1. hexagonal gadolinia, (0001) slab, t$_{film}$ = 17.3 Å: DFT (LDA) conduction band minimum below the vacuum level 3.3 eV [observed: Gd2O3 (Ia-3): electron affinity 2.5 eV]